A Hf atom (bonded to 6 O at 2.04 to 2.17 Å; 2.2 Å from the defect's centre; 6.2 Å into the monoclinic HfO2 from the other interface) at an O vacancy (charge +1; spin moment 1 μB; 5.9 Å into the monoclinic HfO2 from the interface) in a stack of m-HfO2(001)/a-SiO2 heterostructure was studied in r²SCAN ΔSCF on HSE06 geometries (remark: atoms' shifts narrowly missed their lab check; one small model of the interface; the mean of any spin-split line; includes a move of the unpaired electrons, which photoemission may not show; the frozen core made Hf's shifts 21% too large in test molecules), where its Hf 4f core-level shift (CLS) referenced to the mean binding energy within the m-HfO2 in the absence of the defect equals 0.03 eV. Within PBEsol ΔSCF on r²SCAN geometries, the Hf–O complex (Hf_Al–O_i) in α-aluminum(III) oxide (charge +1, atom: Hf with 7 O at 1.99 to 2.25 Å, part of the defect) (remark: such values missed their lab check, which had only other elements; the frozen core may make Hf's shifts 10 to 20% too large) is found to have a Hf 4f BE shift referenced to the hafnium-on-aluminum defect with charge +1 of -0.16 eV. Within HSE06 ΔSCF, a Hf atom (bonded to 5 O at 1.90 to 2.17 Å; 3.1 Å from the defect's centre; 2.3 Å into the amorphous HfO2 from the interface) at an O vacancy with 2 La in place of 2 Hf beside it (charge 0; 1.6 Å into the amorphous HfO2 from the interface) in a stack of amorphous In2O3 capped with amorphous HfO2 (remark: atoms' shifts narrowly missed their lab check; one small model of the interface; includes a wider rearrangement of the stack; the frozen core made Hf's shifts 21% too large in test molecules) is found to have a Hf 4f CLS vs. mean BE inside defect-free a-HfO2 of -0.22 eV.